* Cr2K3LiO8 (space group P-3m1): HSE06 theoretical smallest valence-to-conduction band separation at the same k-point 4.42 eV, theoretical E_g (with SOC) 4.39 eV